Computed values

Q: What does DFT (r2SCAN) give for a (11-20)-oriented CdIn4As4Se surface in R3m (8.6 Å thick)?
A: The theoretical VBM–CBM gap is 1.2 eV.

Task: estimate the PBEsol+SOC result for MnIrCoAl intermetallic in F-43m.
Answer: theoretical VBM–CBM gap 0.0 eV